Simulation summary

Q: What does PET-OMAD-S (machine-learned potential) give for Hg4SSeTe2 (P3m1)?
A: The stiffness matrix element C44 is 10.57 GPa, the ν (Hill average) is 0.372, the longitudinal sound speed in the polycrystalline material is 2.794 km s⁻¹, the polycrystalline transverse sound velocity is 1.262 km s⁻¹ and the elastic-constant Debye temperature T_D is 135.2 K.